First-principles data

Formula, Case, Functional, Remark, Shortest bond from adsorbate Ta to surface Mo [Å]
Ta(NMe2)5 adsorbed on bare Mo(110), molecularly adsorbed at 0.89 per nm², rev-vdW-DF2, "partly dissociated, with a bond stretched by over 18%; at best metastable, as a reacted form is lower in r2SCAN+rVV10", 2.88